stannite Cu2ZnSiTe4 in I-42m, #121, pressurized to 3 GPa by hybrid DFT (HSE06) → computed min. direct gap 1.295 eV [experimental value: Cu2ZnSiTe4 (tetragonal, I-42m) at ambient pressure: band gap 1.47 eV]
trigonal ordered Mg0.125Cd0.875S0.125Se0.875 in P3m1, #156 by DFT (r2SCAN) → hole eff. mass (directional harmonic avg.) 0.374 m0
orthorhombic Ti7Cr in Cmmm, #65 by hybrid DFT (HSE06) (remark: without LO-TO splitting) → ω_max(Γ) 296 cm^-1
cubic NaCaCoH6 in F-43m, #216 by DFT (PBEsol) → ν (Hill average) 0.215, polycrystalline longitudinal sound velocity 5.947 km s⁻¹, polycrystalline transverse sound velocity 3.585 km s⁻¹, elastic Debye temperature θ_D 564.7 K
tetragonal ordered Sc0.25Ga0.25Al0.5N in P-42m, #111, uniaxial ε_[001] = -4.5%, ε_⊥ = 0 by hybrid DFT (HSE06) → computed bandgap energy 4.40 eV
orthorhombic lithium stannate in Cmmm, #65, uniaxial ε_[100] = +2.4%, ε_⊥ = 0 by DFT (PBEsol) → E_strained − E_unstrained 4.859 meV per atom, uniaxial tensile stress (negative in compression) 5.951 GPa
Mg3Hg3Se2S4 in Cm by DFT (PBEsol) → formation enthalpy -0.75 eV/atom
tetragonal ScAlSi in I4/mmm, #139 by DFT (PBEsol) (remark: without LO-TO splitting) → ω_max(Γ) 368 cm^-1
Ga2Y3N5 in R3m by HSE12+SOC → computed min. direct gap 2.433 eV
orthorhombic ordered ErP0.25Sb0.75 in Cmmm, #65 by hybrid DFT (HSE06) → magnetic moment 1.50 μB per atom
tetragonal PdNiSn4 in P4/mmm, #123 by DFT (PBEsol) → cell volume per atom 21.1 Å³ per atom
tetragonal ordered Ba0.8Ca0.2Te in I4/mmm, #139, +1.6% biaxial strain parallel to (110) by DFT (r2SCAN) → E_strained − E_unstrained 5.163 meV per atom, avg. in-plane stress (+ = tension) 1.178 GPa
trigonal HfV2S3Se3 in P3m1, #156, in the unit cell of HfSn2S3Se3 by HSE06+D3(BJ) → computed bandgap energy 0.00 eV
rhombohedral ZnLa2VO6 in R-3, #148 by DFT (r2SCAN) → computed bandgap energy 0.62 eV
InBPSb in R3m, -1% uniaxial strain along [0001] by PBEsol on HSE06 bands with spin–orbit coupling → 300 K electron mobility averaged over x, y and z 317.8 cm²/(V s), electron mobility along the stress direction at 300 K 326.6 cm²/(V s), mean electron mobility transverse to the applied stress at 300 K 313.4 cm²/(V s), hole mobility at 300 K averaged over x, y and z 1120 cm²/(V s), average hole mobility perpendicular to the stress at 300 K 1484 cm²/(V s)
orthorhombic tellurium dioxide in Fdd2, #43, +3% biaxial strain in (001), no Poisson relaxation by DFT (r2SCAN) → E_strained − E_unstrained 11.21 meV per atom, avg. in-plane stress (+ = tension) 3.513 GPa